Within r²SCAN, Cr3Si [Pm-3n] (no spin) is found to have a bulk modulus B of 269 GPa.